Crystal & Symmetry & System & Functional & Remark & Result \\
\hline
monoclinic HfO2 & P21/c & interstitial C, net spin 1 μB at charge +3 and 0 μB at charge +2, in a metastable form at charge +2 & DD-r2SCAN & one charge is never the lowest (negative U); such values missed their lab check & emission bandwidth at 0 K for electron capture by a center of charge +3 0.62 eV \\
4H-SiC & P6$_{3}$mc & point defect Au$_{Si}$, h configuration on the Si sublattice, M(q = -1) = 2 μ_B, M(q = -2) = 1 μ_B & r2SCAN meta-GGA & such values missed their lab check & emission bandwidth at 0 K for electron capture by a center of charge -1 0.29 eV; emission bandwidth at 0 K for hole capture by a center of charge -2 0.30 eV \\
alpha-GaN & - & point defect Rh$_{Ga}$, total spin moment of 2 μB in the 0 charge state and 3 μB in the -1 charge state & HISS & such values missed their lab check & emission bandwidth at 0 K for electron capture by a center of charge 0 0.49 eV; emission bandwidth at 0 K for hole capture by a center of charge -1 0.46 eV \\
β-Si$_{3}$N$_{4}$ & - & point defect Os$_{Si}$, μ$_{tot}$(q = -4) = 2 μB, μ$_{tot}$(q = -5) = 1 μB, q = -4 in a metastable atomic configuration & DD-r2SCAN & one charge is never the lowest (negative U); an unsure charge correction; such values missed their lab check & emission bandwidth at 0 K for electron capture by a center of charge -4 0.53 eV; emission bandwidth at 0 K for hole capture by a center of charge -5 0.51 eV \\
diamond cubic Si & - & point defect Te$_{Si}$, total spin moment of 0 μB in the +2 charge state and 1 μB in the +1 charge state & r2SCAN meta-GGA & such values missed their lab check & emission bandwidth at 0 K for electron capture by a center of charge +2 0.07 eV; emission bandwidth at 0 K for hole capture by a center of charge +1 0.07 eV \\
alpha-quartz SiO$_{2}$ & P3$_{2}$21 & H$_{i}$–Hf$_{Si}$, total spin moment of 0 μB in the +1 charge state and 1 μB in the 0 charge state & HISS & one charge is never the lowest (negative U); such values missed their lab check & emission bandwidth at 0 K for electron capture by a center of charge +1 0.58 eV; emission bandwidth at 0 K for hole capture by a center of charge 0 0.68 eV \\